Calculated properties

Q: What does (RPA+rSE)@PBEsol//r²SCAN+rVV10 give for the reaction O(surface) + H2S(g) → S(surface) + H2O(g) on initially bare α-MoO3(010), after replacing 1.5 O per nm² by S (1.29 nm² cell) (remark: not checked against measurements; rSE may overbind here; the slab may be too thin)?
A: The mean ΔE_rxn from zero up to this coverage is -0.01 eV.